Simulation summary

## Cu2MgSnTe4 (space group I-4), vacancy on the Cu sublattice (VCu), site 2c at 0 0.5 0.25, in the growth that favours it most
r2SCAN+rVV10 with HSE06 band edges results
formation energy for EF in the middle of the band gap: 0.32 eV

## Ag2HgSiO4 (100) surface (space group Fmm2), terminated by half a plane of Ag, with O beneath
r2SCAN results
directionally averaged tensile surface stress: 0.4 N/m

## BaSn₂O₃ (space group C2/c, #15), Nd substitutional on Sn, defect formation energy minimized over growth conditions
r2SCAN with HSE06 band edges results
remark: further charges may be stable
formation energy for EF in the middle of the band gap: 1.40 eV

## NbRh (space group P2/m), (100) surface, ending in half a plane of Rh over NbRh
r2SCAN results
change in distance of the outermost Rh atoms from the slab midplane on relaxation: -0.21 Å

## NdCuW2O8 (space group P-1), (-111) surface, ending in O over O and O
r2SCAN results
change in distance of the outermost O atoms from the slab midplane on relaxation: -0.10 Å

## AsS2 (space group P21), (11-1) surface, ending in S over AsS and 2 S, from the bulk band edges
r2SCAN+rVV10 results
ionization potential (IP): 5.8 eV

## stibnite Sb2S3 (space group Pnma), S self-interstitial (S_i), in the growth that favours it most
r2SCAN+rVV10 with HSE06 band edges results
remark: further charges may be stable
defect formation energy at the valence band maximum (q = +4): -1.22 eV
defect formation energy at the valence band maximum (q = +3): -0.58 eV
defect formation energy at the valence band maximum (q = +2): 0.04 eV
defect formation energy at the valence band maximum (q = +1): 0.87 eV
defect formation energy at the valence band maximum (q = 0): 0.98 eV
defect formation energy at the valence band maximum (q = -2): 3.37 eV

## CuAu-I-type MnPd, neutral vacancy on the Mn sublattice (VMn), Mn-rich
r2SCAN results
E_f (unrelaxed): 1.57 eV
change in net magnetic moment: 4.9 μ_B

## Cs3Cr2Br9 (10-11) surface (space group P63/mmc), Br-terminated, with Cs beneath
r2SCAN+U+rVV10 results
E − E_VBM of occupied surface states: 0.27 eV
energy of the lowest unoccupied surface state below the CBM: 0.15 eV
directionally averaged tensile surface stress: 0.0 N/m

## WMo3 (space group Fm-3m), (100) surface, ending in half a plane of Mo over WMo
r2SCAN results
change in distance of the outermost Mo atoms from the slab midplane on relaxation: -0.22 Å

## VMnNiPt (001) surface (space group Pmmm), NiPt-terminated, with VMn beneath
r2SCAN results
WF: 4.7 eV

## SrNi2P2 (space group I4/mmm), neutral vacancy on the Ni sublattice (VNi), Ni-rich
r2SCAN results
E_f (unrelaxed): 1.46 eV
change in net magnetic moment: 0.0 μ_B

## SrGa2Si2O8 (space group C2/c), Al substitutional on Si (AlSi), site 8f at 0.14 0.42 0.9
r2SCAN with HSE06 band edges results
zero-phonon line energy E_ZPL for capture of an electron by the defect with charge 0: 4.62 eV
Franck-Condon shift dFC for capture of an electron by a center of charge 0: 0.90 eV
mean phonon energy ħω for electron capture at q = 0: 60 meV
lower bound on the Huang–Rhys factor S for electron capture in charge state 0: 14.9
classical barrier for nonradiative electron capture in the 0 charge state: 3.87 eV
luminescence band maximum for radiative capture of an electron by the defect with charge 0: 3.72 eV

## Mg5Pt4Au (100) surface (space group P4/mmm), terminated by 5 Mg, with Pt4Au beneath and, on the other side, Pt4Au-terminated, with 5 Mg beneath
r2SCAN results
mean specific surface energy: 1.76 J m⁻²
azimuthally averaged mean surface stress (tensile > 0): 0.9 N/m

## ordered ZnSnAs0.5P1.5 (space group C2), vacancy on the As sublattice (VAs)
r2SCAN with HSE06 band edges results
unpaired electron count at charge +1: 0.00
unpaired electron count at charge 0: 1
unpaired electron count at charge -1: 0.00

## spinel ZnAl2S4, vacancy on the S sublattice (VS)
DD-RSH-CAM results
remark: further charges may be stable
transition level (0/2+) above Ev: 2.41 eV
transition level (0/2+) below Ec: 1.45 eV

## ordered Ga1.75Al0.25O3 (space group P-1), vacancy on the Ga sublattice (VGa), site 2i at 0.09 0.09 0.7
r2SCAN with HSE06 band edges results
triple acceptor level (3-/2-) above Ev: 2.31 eV
triple acceptor level (3-/2-) below Ec: 2.07 eV

## NdGa2 (10-10) surface (space group P6/mmm), terminated by half a plane of Nd, with Ga beneath
r2SCAN results
directionally averaged tensile surface stress: 0.3 N/m

## MgTe (space group F-43m), Fe substitutional on Mg (FeMg)
r2SCAN+rVV10 with HSE06 band edges results
emission linewidth at 300 K for electron capture by the +1 charge state: 0.29 eV

## ordered RuSe0.5S1.5 (010) surface (space group P21), SeS-terminated, with 2 Ru beneath and, on the other side, terminated by 2 S, with 2 Ru beneath
r2SCAN results
mean specific surface energy: 1.17 J m⁻²
E − E_VBM of occupied surface states: 0.21 eV
azimuthally averaged mean surface stress (tensile > 0): 0.3 N/m

## AuGaS2 (space group Cc), vacancy on the Au sublattice (VAu)
r2SCAN with HSE06 band edges results
acceptor level (-/0) above Ev: 0.07 eV
acceptor level (-/0) below Ec: 2.07 eV

## Cu2CdSiS4 (space group Pmn21), H interstitial (H_i), in the growth that favours it most
r2SCAN with HSE06 band edges results
defect formation energy at the valence band maximum (q = +1): 0.84 eV
defect formation energy at the valence band maximum (q = -1): 3.30 eV

## wurtzite ZnO (space group P63mc), Ga substitutional on Zn complexed with a N substitutional on O (GaZn–NO)
PBE0 results
binding energy of the complex (isolated defects minus complex) for (Ga_Zn–N_O)⁺ formed from Ga_Zn⁺ + N_O⁰: 0.15 eV
binding energy of the complex (isolated defects minus complex) for (Ga_Zn–N_O)⁰ formed from Ga_Zn⁺ + N_O⁻: 0.98 eV

## BaTe2 (001) surface (space group Pnma), Te-terminated, with Ba beneath, from the bulk band edges
r2SCAN+rVV10 results
conduction band minimum below the vacuum level: 3.3 eV